According to RPA@r2SCAN, KNaMnH6 in #216 (remark: doubtful: it includes the strain energy of another functional's geometry) has an enthalpy of mixing ΔH_mix from the Fm-3m end members K2MnH6 and Na2MnH6 of 22.71 meV atom⁻¹.